Calculated properties

BaRhBiSb (Cmcm) was studied in r²SCAN+rVV10, where its average net Bader charge per Ba atom equals 1.28 e, its average net Bader charge per Rh atom equals -0.75 e, its average net Bader charge per Bi atom equals 0.04 e and its average net Bader charge per Sb atom equals -0.57 e. Within r²SCAN+U, orthorhombic Sr4Y2Fe6O15 (Fmm2) is found to have an average net Bader charge per Sr atom of 1.60 e, an average net Bader charge per Y atom of 2.25 e, an average net Bader charge per Fe atom of 1.63 e and an average net Bader charge per O atom of -1.38 e.